Computed values

| compound | symmetry | method | formation energy [eV/atom] | lab value |
|---|---|---|---|---|
| hexagonal NbSe | P-6m2 | PBE | -0.57 | - |
| tetragonal Li2ZnSiTe4 | I-42m | r²SCAN+rVV10 | -0.58 | - |
| rhombohedral Pb4As3 | R-3m | r²SCAN+rVV10 | -0.09 | - |
| rhombohedral Mg2TiSiO6 | R-3 | HSE06 | -2.92 | - |
| triclinic PbBiHg2F7 | P1 | HSE06 | -1.98 | - |
| cubic Sc3BCl3 | Pm-3m | r2SCAN | -1.57 | - |
| tetragonal Li2BeCl4 | I-4 | r2SCAN | -1.88 | Li2BeCl4 (phase not stated): formation enthalpy = -1320 kJ/mol (298 K) |
| orthorhombic KTe3 | Cmcm | r²SCAN+rVV10 | -0.45 | - |
| tetragonal OsRhAl2 | I4/mmm | r2SCAN | -0.83 | - |
| orthorhombic Sr2LaAlO5 | Ima2 | r2SCAN | -3.32 | - |
| rhombohedral In2Te3 | R-3c | r²SCAN+rVV10 | -0.34 | In2Te3 (F-43m): formation enthalpy = -0.397 eV/atom (298 K) |
| monoclinic RbPtTl | P2_1/m | r2SCAN | -0.23 | - |
| monoclinic LiClF2 | C2/m | r²SCAN+rVV10 | -1.78 | - |
| tetragonal CuGaSi2As4 | I-42m | HSE06 | -0.18 | - |
| rhombohedral MgZr3Fe8 | R3m | r2SCAN | -0.13 | - |
| cubic Ca2PtAg | Fm-3m | r2SCAN | -0.64 | - |
| hexagonal YTh | P-6m2 | r2SCAN | 0.10 | - |
| trigonal Ga2Sb2Te5 | P-3m1 | r²SCAN+rVV10 | -0.25 | - |
| tetragonal Tl2ZnGeSe4 | I-42m | r²SCAN+rVV10 | -0.54 | - |
| orthorhombic Cs2SrO2 | Ibam | r2SCAN | -1.76 | - |
| hexagonal SrPtAs | P-6m2 | r²SCAN+rVV10 | -1.14 | - |
| tetragonal Ba2AgS2I2 | I4/mmm | r²SCAN+rVV10 | -1.68 | - |
| spinel ZnCo2O4 | - | r²SCAN+U | -1.44 | - |
| trigonal Hf2Te3I | P3m1 | rev-vdW-DF2 | -0.77 | - |